{"compound": "PdAl5", "space_group": "I4/mcm", "method": "HSEsol", "computed band gap [eV]": 0.00}
{"compound": "Sr2TaNbF14", "space_group": "Pm", "method": "DFT-LDA", "hole effective mass mh* harmonically averaged over directions [m0]": 3.912}
{"compound": "Cs4Ag2CuAuTe4", "space_group": "Imm2, #44", "method": "rev-vdW-DF2", "cell volume per atom [Å³/atom]": 37.1}
{"compound": "TiCuB", "space_group": "Cmcm, #63", "system": "-1.5% equibiaxial strain in (001)", "method": "r²SCAN", "remark": "without LO-TO splitting", "top zone-centre optical mode [1/cm]": 848}
{"compound": "Mo2RuIr5Al4", "space_group": "I4/mmm, #139", "system": "uniaxially strained by +0.8% along [100]", "method": "DFT-LDA", "N(E) within ~0.4 eV of EF [states/eV per atom]": 0.328}
{"compound": "rutile tin dioxide", "space_group": "P42/mnm, #136", "system": "uniaxially strained by -4.5% along [110]", "method": "mBEEF", "energy relative to the unstrained structure [meV per atom]": 35.93, "axial stress under uniaxial loading (tensile positive) [GPa]": -20.66}
{"compound": "CdZnSeTe", "space_group": "P3m1, #156", "system": "-3% equibiaxial strain in (0001)", "method": "r²SCAN", "cell volume per atom [Å³/atom]": 27.6}
{"compound": "YVO4", "space_group": "I41/amd", "system": "-4.5% biaxial strain in the (001) plane, other dimensions held", "measured": "unstrained YVO4 (I41/amd): band gap = 3.5 eV", "method": "HSE", "computed band gap [eV]": 4.57}